DFT results

formula & space group & case & theory & remark & solution energy (against bulk Ca and bulk Zr) [eV] \\
\hline
Si2Zr & Cmcm, orthorhombic & calcium atom occupying a zirconium lattice site & optB86b-vdW on r²SCAN geometries & not checked against measurements & 1.53 \\